We ran r2SCAN on the (10-12) facet of Ti3C2As in No. 194 and found that its surface energy is 1.89 J/m².

We ran r2SCAN on the (20-21) surface of LaNi2Rh3 in P6/mmm (no spin) and found that its surface energy is 1.94 J/m².

We ran r2SCAN on the (0001) facet of RbLuSe2 in No. 166 and found that its surface energy is 0.50 J/m².

We ran r2SCAN on the (11-21) facet of Sc3Mg3Pt2 in No. 189 and found that its surface energy is 1.13 J/m².

When the (0001) surface of TiAuAl in P63/mmc is calculated with r2SCAN, the surface energy is 1.47 J/m².

When the (01-18) surface of Zr4BN3 in R-3m is calculated with r2SCAN+rVV10, the surface energy is 1.75 J/m².

When the (101) facet of ZrCu2Al5 in No. 139 is calculated with r2SCAN, the surface energy is 1.35 J/m².

We ran r2SCAN on the (112) facet of ZrTiSb in No. 139 and found that its surface energy is 1.24 J/m².

When the (11-2) facet of Ba8GaRh7F40 in No. 2 is calculated with r2SCAN, the surface energy is 0.68 J/m².

When the (24-1) facet of fergusonite lanthanum niobate is calculated with r2SCAN, the surface energy is 1.01 J/m².

When the (111) facet of AgPd5Se8 in No. 216 is calculated with r2SCAN, the surface energy is 0.51 J/m².

When the (001) surface of Zn8NiTa15N32 in C2 (no spin) is calculated with r2SCAN, the surface energy is 1.28 J/m².

We ran r2SCAN+D4 on the (0001) facet of Tm3N2 in No. 164 and found that its surface energy is 1.39 J/m².

We ran r2SCAN+rVV10 on the (111) facet of CsEuAsSe3 in No. 14 and found that its surface energy is 0.35 J/m².

When the (201) surface of Co2Ni5 in C2/c is calculated with r2SCAN+rVV10, the surface energy is 2.50 J/m².

When the (001) facet of LuNiSi2 in No. 63 (no spin) is calculated with r2SCAN, the surface energy is 1.52 J/m².

When the (111) facet of Mg3Al4Hf(HPO4)4(PO4)4·8H2O in No. 1 is calculated with r2SCAN (remark: perhaps lowered by a distortion), the surface energy is 0.66 J/m².

When the (105) facet of Ag2ZnSiTe4 in No. 121 is calculated with r2SCAN+rVV10 (remark: perhaps lowered by a distortion), the surface energy is 0.47 J/m².

When the (10-17) facet of Sn4GeTe4Se in No. 160 is calculated with r2SCAN, the surface energy is 0.23 J/m².

When the (101) facet of Na3GdI2Br4 in No. 14 is calculated with r2SCAN, the surface energy is 0.16 J/m².

We ran r2SCAN on the (100) facet of filled skutterudite SrRu4Sb12 and found that its surface energy is 0.85 J/m².

We ran r2SCAN on the (110) facet of Sc3Ga5O12 in No. 2 and found that its surface energy is 0.65 J/m².

When the (010) facet of Sr2P2S6 in No. 14 is calculated with r2SCAN, the surface energy is 0.38 J/m².

We ran r2SCAN on the (100) facet of Ba2BiGa11O20 in No. 8 and found that its surface energy is 1.20 J/m².

We ran r2SCAN on the (201) facet of orthorhombic perovskite calcium zirconate and found that its surface energy is 1.57 J/m².

We ran r2SCAN on the (211) facet of Ti4Cd2N in No. 227 and found that its surface energy is 1.26 J/m².

We ran r2SCAN+rVV10 on the (02-21) facet of CdSbAs in No. 156 and found that its surface energy is 0.54 J/m².

We ran r2SCAN+rVV10 on the (0001) facet of SmBiTe3 in No. 160 and found that its surface energy is 0.17 J/m².

We ran r2SCAN on the (10-14) facet of TbZnGe in No. 194 and found that its surface energy is 1.22 J/m².

We ran r2SCAN on the (20-1) facet of Nd2Nb3Si4 in No. 14 and found that its surface energy is 1.80 J/m².

We ran r2SCAN on the (0001) facet of Sc5Ru3 in No. 193 and found that its surface energy is 1.36 J/m².

We ran r2SCAN on the (131) facet of HfTa5C6 in No. 12 and found that its surface energy is 1.77 J/m².